Simulation summary

Task: estimate the ωB97M-V/SMD//B3LYP-D4 result for the third transition state for Ga–Sb bond cleavage in Ga(OH)2(H2O)-SbH2 (GaSb cluster model) by HF in water (3 further explicit waters, etchant at 1 mol/L, a path on which the metal first binds the new group; at this point: H transfer).
Answer: intrinsic atomic orbital charge on the central Ga 1.46 e and intrinsic atomic orbital charge on the leaving Sb -0.20 e

Q: What does ωB97M-V/SMD//B3LYP-D4 give for the intermediate of the aqueous GaCl2(H2O)-AsH2 + OH⁻ reaction (Ga–As cleavage, GaAs cluster model) (3 further explicit waters, etchant at 1 mol/L, hydrolysis; at this point: with the bond broken and no new group other than water on the metal)?
A: The intrinsic atomic orbital charge on the central Ga is 1.07 e and the intrinsic atomic orbital charge on the leaving As is -0.62 e.